Simulation summary

| Compound | Space group | Case | Theory | Result |
|---|---|---|---|---|
| vacancy-ordered double perovskite Cs2TeCl6 | Fm-3m | -1% biaxial strain in the (001) plane | PET-MAD-S 1.6+D3(BJ) (machine-learned potential) | energy difference ΔE with respect to the unstrained lattice 0.512 meV/atom; half-trace of the in-plane stress tensor (compression negative) -0.243 GPa |
| Au3CuSn4 | P2/m | +1.5% uniaxial strain along [001] | PET-OMat-S (machine-learned potential) | energy difference ΔE with respect to the unstrained lattice 0.812 meV/atom; uniaxial tensile stress (negative in compression) 0.746 GPa |
| InGaAl6N8 | Pm | -1.2% uniaxial strain along [010] | PET-MAD-S 1.6 (machine-learned potential) | energy difference ΔE with respect to the unstrained lattice 1.578 meV/atom; uniaxial tensile stress (negative in compression) -3.774 GPa |
| WMo3Se8 | P-6m2 | +0.5% biaxial strain in the (0001) plane | rev-vdW-DF2 | energy difference ΔE with respect to the unstrained lattice 0.595 meV/atom; half-trace of the in-plane stress tensor (compression negative) 1.050 GPa |
| aluminium nitride (AlN) | Fm-3m | -3% biaxial strain in the (110) plane | CHGNet 0.3.0 (machine-learned potential) | energy difference ΔE with respect to the unstrained lattice 25.52 meV/atom; half-trace of the in-plane stress tensor (compression negative) -18.22 GPa |
| In2Ga2Se3Te | Cm | +1% biaxial strain in the (100) plane | PET-OMAD-S+D3(BJ) (machine-learned potential) | energy difference ΔE with respect to the unstrained lattice 1.442 meV/atom; half-trace of the in-plane stress tensor (compression negative) 0.879 GPa |
| In4Ga2PAs5 | C2 | +1.5% biaxial strain in the (001) plane | DFT (PBEsol) | energy difference ΔE with respect to the unstrained lattice 2.861 meV/atom; half-trace of the in-plane stress tensor (compression negative) 1.216 GPa |
| ordered Sn0.5Si0.5O2 | P2 | +1% biaxial strain in the (001) plane | PET-MAD-S 1.6+D3(BJ) (machine-learned potential) | energy difference ΔE with respect to the unstrained lattice 0.462 meV/atom; half-trace of the in-plane stress tensor (compression negative) 0.490 GPa |
| Si3GeSn2 | Imm2 | -2% biaxial strain in the (001) plane | GFN1-xTB (tight binding) | energy difference ΔE with respect to the unstrained lattice 6.088 meV/atom; half-trace of the in-plane stress tensor (compression negative) -1.578 GPa |
| Ta3S2 | Aem2 | -3% biaxial strain in the (100) plane | CHGNet 0.3.0 (machine-learned potential) | energy difference ΔE with respect to the unstrained lattice 9.298 meV/atom; half-trace of the in-plane stress tensor (compression negative) -2.790 GPa |
| PbSiGe6 | Amm2 | -1.6% uniaxial strain along [010] | GFN1-xTB (tight binding) | energy difference ΔE with respect to the unstrained lattice 1.687 meV/atom; uniaxial tensile stress (negative in compression) -1.242 GPa |
| wurtzite Si0.5Ge0.5 | - | -2.25% uniaxial strain along [1-100] | DFT (r2SCAN) | energy difference ΔE with respect to the unstrained lattice 5.714 meV/atom; uniaxial tensile stress (negative in compression) -3.798 GPa |
| Sc6AlInN8 | P2/m | -0.5% uniaxial strain along [010] | DFT (PBE) | energy difference ΔE with respect to the unstrained lattice 0.347 meV/atom; uniaxial tensile stress (negative in compression) -1.777 GPa |
| ordered AlSe0.5S0.5 | - | 2D sheet, +1.5% biaxial strain in its plane | PBE+D3 | energy difference ΔE with respect to the unstrained lattice 3.798 meV/atom; average in-plane stress (tensile positive) 1.401 N/m |
| Zr3Mo3Bi2 | R32 | -2% biaxial strain in the (0001) plane | DFT (PBE) | energy difference ΔE with respect to the unstrained lattice 9.561 meV/atom; half-trace of the in-plane stress tensor (compression negative) -4.025 GPa |
| MgSi2 | R-3m | +0.8% uniaxial strain along [0001] | CHGNet 0.3.0 (machine-learned potential) | energy difference ΔE with respect to the unstrained lattice 0.271 meV/atom; uniaxial tensile stress (negative in compression) 0.458 GPa |